* MnTe2S6 (10-1) in C2/m, #12, outermost layer half a plane of S, subsurface half a plane of Te, half a plane of S, half a plane of Mn, half a plane of S, half a plane of Te, half a plane of S and S, from the bulk band edges: HSE06 CBM depth below vacuum 5.17 eV